Simulation summary

hafnium titanium nitride Hf3TiN4 (No. 12), neutral missing N atom (site 4 of 5), 48-atom simulation cell | r2SCAN | density of states N(E) averaged over approximately EF ± 0.4 eV: 0.345 states/eV per atom
BaPt4In6 intermetallic (No. 187), neutral missing In atom (11-fold site), 33-atom simulation cell | r2SCAN | density of states N(E) averaged over approximately EF ± 0.4 eV: 0.372 states/eV per atom
calcium cadmium copper oxide CaCdCu4O6 (No. 25) | r2SCAN | density of states N(E) averaged over approximately EF ± 0.4 eV: 0.286 states/eV per atom | ΔH_mix relative to CaCu2O3 (Pmmn) and CdCu2O3 (Pmmn): 1.381 meV/atom
Pd3In intermetallic (No. 221), Rh substitutional on Pd, 1 of 24 replaced | r2SCAN | density of states N(E) averaged over approximately EF ± 0.4 eV: 0.739 states/eV per atom
scandium zirconium selenide ScZr4Se8 (No. 166), neutral interstitial Sc, 26-atom simulation cell | GFN1-xTB (tight binding) (remark: doubtful: it relaxed to a cell whose proportions differ from the given one's by over 8%) | density of states N(E) averaged over approximately EF ± 0.4 eV: 3.436 states/eV per atom
CCrNNb (No. 160), Sn substitutional on Nb, 1 of 7 replaced | HSE06 | density of states N(E) averaged over approximately EF ± 0.4 eV: 0.130 states/eV per atom | spin polarization near the Fermi level: -82.04 % | net spin magnetisation per cell: 15 μ_B | highest spin moment of any atom: 2.525 μ_B
Ag4Zn (C2/m), Li substituting for Ag (next to 8 Ag and 4 Zn), 1 in 28 | N12 | density of states N(E) averaged over approximately EF ± 0.4 eV: 0.267 states/eV per atom
Au3Al2 intermetallic (No. 62) | r2SCAN (remark: doubtful) | density of states N(E) averaged over approximately EF ± 0.4 eV: 0.213 states/eV per atom
NbMo2ReS8 (Pmm2), P substituting for S (next to 1 Mo and 2 Re), 1 in 16 | r2SCAN | density of states N(E) averaged over approximately EF ± 0.4 eV: 0.276 states/eV per atom
In4N2PAs (P3m1) | OFR2 | density of states N(E) averaged over approximately EF ± 0.4 eV: 0.097 states/eV per atom
Ti2InGa intermetallic (No. 123) | r2SCAN | density of states N(E) averaged over approximately EF ± 0.4 eV: 0.677 states/eV per atom
Ba2In7Al (P-4m2), neutral In-on-Al antisite, 40-atom cell | r2SCAN | density of states N(E) averaged over approximately EF ± 0.4 eV: 0.266 states/eV per atom
scandium zinc selenide Sc6ZnSe5 (No. 12), neutral missing Sc atom (site 2 of 2), 36-atom simulation cell | r2SCAN | density of states N(E) averaged over approximately EF ± 0.4 eV: 0.393 states/eV per atom
Mo6RhPb intermetallic (No. 200) | LDA | density of states N(E) averaged over approximately EF ± 0.4 eV: 0.855 states/eV per atom
titanium molybdenum telluride TiMo3Te8 (No. 25), neutral Ti-on-Mo antisite defect (site 2 of 3), 24-atom simulation cell | HSE06 | density of states N(E) averaged over approximately EF ± 0.4 eV: 0.487 states/eV per atom
Ta6Nb2CN3 (P2/m), W substituting for Nb, 1 in 4 | HSE06 | density of states N(E) averaged over approximately EF ± 0.4 eV: 0.319 states/eV per atom
Ni7Al3 intermetallic (No. 12), neutral Al-on-Ni antisite defect (site 2 of 4), 30-atom simulation cell | LDA | density of states N(E) averaged over approximately EF ± 0.4 eV: 0.630 states/eV per atom
hafnium titanium vanadium nitride Hf2Ti2VN5 (No. 166), P substitutional on N (next to 6 Hf), doped with 20% phosphorus | HSE06 | density of states N(E) averaged over approximately EF ± 0.4 eV: 0.400 states/eV per atom
La2AgCu (Pmn21), Pt substituting for Ag, 1 in 8 | HSE06 | density of states N(E) averaged over approximately EF ± 0.4 eV: 0.689 states/eV per atom
RhZnSn (F-43m), Ni substituting for Zn, 1 in 8 | SCAN+rVV10 | density of states N(E) averaged over approximately EF ± 0.4 eV: 0.501 states/eV per atom
MnP-type NiSi (No. 62), neutral missing Si atom, 32-atom simulation cell | optPBE-vdW | density of states N(E) averaged over approximately EF ± 0.4 eV: 0.292 states/eV per atom
SrPtCuGa2 intermetallic (No. 67) | PBEsol | density of states N(E) averaged over approximately EF ± 0.4 eV: 0.468 states/eV per atom
hexagonal FeMnP (No. 189), neutral P-on-Fe antisite defect, 27-atom simulation cell | vdW-DF-C09 | density of states N(E) averaged over approximately EF ± 0.4 eV: 0.741 states/eV per atom | spin polarization near the Fermi level: -45.16 % | net spin magnetisation per cell: 32.7 μ_B | highest spin moment of any atom: 2.818 μ_B
Mg2Au9Zn intermetallic (No. 123) | LDA (remark: doubtful) | density of states N(E) averaged over approximately EF ± 0.4 eV: 0.292 states/eV per atom
magnesium lanthanum yttrium oxide MgLa2YO (No. 123), N substitutional on O, 1 of 6 replaced | HISS | density of states N(E) averaged over approximately EF ± 0.4 eV: 0.695 states/eV per atom
Mn6Fe6Pt2CoNi (I4mm) | PBEsol (remark: doubtful) | density of states N(E) averaged over approximately EF ± 0.4 eV: 1.269 states/eV per atom | spin polarization near the Fermi level: 0.36 % | highest spin moment of any atom: 1.900 μ_B | ΔH_mix relative to Mn3Fe3PtNi (P4mm) and Mn3Fe3PtCo (P4mm): 0.019 meV/atom
palladium fluoride Pd2F5 (No. 2), Cl substitutional on F (site 2 of 3), 1 of 20 replaced | AM05 | density of states N(E) averaged over approximately EF ± 0.4 eV: 0.509 states/eV per atom
AsBi6Sb2Sn3 (No. 12) | PBEsol | density of states N(E) averaged over approximately EF ± 0.4 eV: 0.540 states/eV per atom
BaAuZn2Si (I4mm) | PBEsol | density of states N(E) averaged over approximately EF ± 0.4 eV: 0.386 states/eV per atom
AsGeNi5 (No. 123) | AM05 | density of states N(E) averaged over approximately EF ± 0.4 eV: 0.546 states/eV per atom
magnesium rhodium nickel antimonide Mg2RhNiSb2 (No. 15) | HSE06 | density of states N(E) averaged over approximately EF ± 0.4 eV: 0.372 states/eV per atom
Ba3N2NiO (No. 123), Cl substitutional on O, 1 of 4 replaced | PBEsol | density of states N(E) averaged over approximately EF ± 0.4 eV: 0.382 states/eV per atom | spin polarization near the Fermi level: -31.39 % | net spin magnetisation per cell: 6.968 μ_B | highest spin moment of any atom: 0.832 μ_B